Computed values

Crystal & Space group & Case & Functional & Remark & Lattice constant a [Å] & Lattice constant b [Å] & Lattice constant c [Å] & Mean distance from the doped site to its 6 nearest neighbours [Å] & Change in volume per atom [%] \\
\hline
YbBr$_2$ (ytterbium(II) bromide) & Pbcn, orthorhombic & point defect Lu$_\text{Yb}$, 1/8 substitution & r2SCAN & doubtful & 6.538 & 8.146 & 7.237 & 2.801 & -1.588 \\